First-principles data

| compound | case | functional | remark | result |
|---|---|---|---|---|
| thermal ALD of Ru on Ru(0001) from Ru(PF3)5, then (CH3)2NNH2 | doses: 10 Pa for 2 s then 100 Pa for 10 s, with 5 s purges | a mean-field microkinetic model on r2SCAN+rVV10//rev-vdW-DF2 (worse than guessing on published processes) | this model missed its lab check; no growth of Ru, with solid C favoured; that may be false, as this functional puts deposition too far uphill | net Ru GPC at 100 °C 0.00 atoms/nm²; net Ru GPC at 200 °C 0.00 atoms/nm²; net Ru GPC at 300 °C 0.00 atoms/nm²; net Ru GPC at 400 °C 0.00 atoms/nm² |
| thermal ALD of RuSi on Ru/Si-terminated CsCl-type RuSi(110) from Ru(EtCp)2, then SiH2Cl2 | doses: 10 Pa for 2 s then 100 Pa for 10 s, with 5 s purges | a mean-field microkinetic model on r2SCAN+rVV10//rev-vdW-DF2 (worse than guessing on published processes) | this model missed its lab check; growth from the precursor alone may be false; the model has no sink for the precursor's carbon, so any that stays limits growth; some by-products' volatility is assumed; no growth of RuSi, with solid SiC favoured; that may be false, as this functional puts deposition too far uphill | net Ru GPC at 100 °C 0.00 atoms/nm²; net Si GPC at 100 °C 0.00 atoms/nm²; net Ru GPC at 200 °C 0.00 atoms/nm²; net Si GPC at 200 °C 0.00 atoms/nm²; net Ru GPC at 300 °C 0.00 atoms/nm²; net Si GPC at 300 °C 0.00 atoms/nm² |